Calculations on an N atom (in C3H12HfN3; bonded to 2 H and Hf; one of 2 alike) of the adsorbed product of the step N-Hf(NH2)(NEtMe)2* + NH3 → N-Hf(NH2)2(NEtMe)* + HNEtMe (earlier: Hf(NEtMe)4 binds at N-H and loses NEtMe as HNEtMe, then NH3 replaces the grafted group's NEtMe with NH2, releasing HNEtMe) on β-Si3N4(0001) slab terminated by 6.0 NH2 and 6.0 NH per square nanometer of surface (adsorbed at a surface density of 0.67 × 10¹⁴ per cm²) with r2SCAN on r2SCAN+rVV10 geometries (remark: the product may have lower forms) yield a Bader effective charge of nitrogen in the ground state of -1.40 e, a Bader charge on N in the core-hole state, including the charge of the hole of -1.27 e, an increase in the adsorbate's Bader electron population with the core hole (an overestimate of the charge transfer) of 0.16 and a range (max − min) of N 1s shifts over like atoms in the initial-state approximation of 0.08 eV.